Computed values

When the recoil ejection of GeCl from the surface of initially clean Ge(100)-p(2×2) (asymmetric dimers) with 3.1 HCl/nm² added (individual trajectory after a 6.964 eV surface-normal kick toward the vacuum on GeCl as a whole, linked to the slab by 3 Ge–Ge bonds, its Ge located 2.03 Å below the uppermost atom, 1.28 nm² cell at 0 K) is calculated with r2SCAN molecular dynamics, the rise of the GeCl (at 16.19 fs) is 0.56 Å, the rise of the GeCl (at 31.59 fs) is 1.03 Å, the rise of the GeCl (at 51.39 fs) is 1.54 Å, the rise of the GeCl (at 73.39 fs) is 2.03 Å, the rise of the GeCl (at 97.59 fs) is 2.50 Å and the rise of the GeCl (at 128.39 fs) is 3.03 Å.